First-principles data

According to B2GP-PLYP-D3(BJ)//ωB97X-D3(BJ), the gas-phase dissociative ionization e⁻ + In(C5Me5) → In + C5Me5⁺ + 2 e⁻ (remark: not checked against measurements) has a 0 K thermochemical limit for the reaction of 9.80 eV.
At the HISS level, a C dangling bond (backed by three Si) near the interface of SiO2 on the polar faces of 4H-SiC (0.8 Å into the 4H-SiC from interface 2, the C face, (000-1), of 4H-SiC against SiO2, total charge 0, reaction: C• + H2 → C-H + H) (remark: one path at one site in one model; the H2 is bound to the site; the released atom ends up bonded, not free; a doubtful saddle; no saddle lies above both ends; the same calculation in HSE06 missed its lab check) shows an ETS − E(DB⁰) − E(H2, gas) of 1.13 eV.
At the r2SCAN+rVV10 level, Pt(MeCp)Me3 adsorbed on bare amorphous InGaZnO4 (0.86 intact molecules per nm²) (remark: not checked against measurements; one small patch, and a learned potential made the glass) shows an electronic adsorption energy ΔE_ads, exothermic negative of -1.55 eV.
According to scalar-relativistic LDA, an isolated He⁰–V⁰ atom pair (most stable electronic state found within the spin-unrestricted approach) (remark: unlike r2SCAN's) has a net number of unpaired spins at a separation of 0.2 Å of 1, a net number of unpaired spins at a separation of 0.6 Å of 1 and a net number of unpaired spins at a separation of 0.7 Å of 1.
At the r2SCAN with semicore states level, an In atom (bonded to 5 O at 2.07 to 2.16 Å) in a-In–Ga–Zn–O with cation ratio In:Ga:Zn = 3:1:1 (sample 1, generated by quenching, no defect introduced) (remark: such values missed their lab check, which had only other elements; a learned potential made the glass) shows a C_Q(¹¹⁵In) of 184 MHz.
At the transition-state theory on HSE06-D3(BJ)//r2SCAN+rVV10 level, the reaction O-H* + Hf(NMe2)4 → O-Hf(NMe2)3* + HNMe2 (Hf(NMe2)4 = tetrakis(dimethylamido)hafnium) at a full inhibitor layer of hexamethyldisilazane (bound by SiMe3(NHSiMe3) + H* → SiC3H9* + SiC3H11N; 2.5 per nm²) on amorphous HfO2 with 6.7×10¹⁴ OH/cm² (10 Pa gas pressure, 1.19 nm² cell) (remark: not checked against measurements; one patch of a glass that a learned potential made; the top may be a constrained point on the way into the layer; with estimated vibrations) shows a kB T² d ln k/dT for the reaction from the adsorbed state at 250 °C of 1.52 eV, a log10 of the first-order rate constant for reaction of the adsorbed species, in s⁻¹, at 250 °C of -4.9 and a log10 of the reaction probability at 250 °C of -16.2.
According to rev-vdW-DF2, atomic chlorine on Ni-terminated delta-Ni2Si(100) (axes b < a < c) (lateral cell area: 1.05 nm²) (remark: the surface itself rearranges) has a work function of the adsorbate-covered surface at 9.6 per nm² of 5.83 eV and a Bader net charge per adsorbed species (mean) at 9.6/nm² of -0.53 e.
At the r2SCAN+rVV10//rev-vdW-DF2 level, dissociation of adsorbed Ru(CH2CHCH) into Ru* and CH2CHCH* on Ru(0001) (remark: this method puts whole depositions too far uphill) shows an energy change of the surface reaction, each species adsorbed on its own of -0.19 eV.